Computed values

r2SCAN+rVV10 gives Pca2₁ HfO$_2$ with 3.12% Ba on cation sites, compensated by vacancies on 1.56% of O sites (Hf$_{31}$BaO$_{63}$ SQS (one configuration), (111) film, in-plane strain -3% biaxial, single domain, long axis labelled 1, polarization axis labelled 3 with its sense taken from the fluorite parent) (remark: not checked against measurements) an elastic stiffness constant C$_{11}$ of 451 GPa, an elastic stiffness constant C$_{22}$ of 395 GPa, an elastic stiffness constant C$_{33}$ of 371 GPa, an elastic stiffness constant C$_{23}$ of 131 GPa, an elastic stiffness constant C$_{13}$ of 143 GPa and an elastic stiffness constant C$_{12}$ of 186 GPa.

DFT (PBEsol) gives O-deficient orthorhombic Pca2_1 ZrO$_2$ with uncompensated vacancies on 1.56% of the O sites ((001) layer strained +2% along both in-plane axes, Zr$_{32}$O$_{63}$ cell, single ferroelectric domain, long axis labeled 1, polarized along axis 3 relative to the fluorite structure) (remark: not checked against measurements) an elastic stiffness constant C$_{11}$ of 264 GPa, an elastic stiffness constant C$_{22}$ of 343 GPa, an elastic stiffness constant C$_{33}$ of 312 GPa, an elastic stiffness constant C$_{23}$ of 102 GPa, an elastic stiffness constant C$_{13}$ of 76 GPa and an elastic stiffness constant C$_{12}$ of 85 GPa.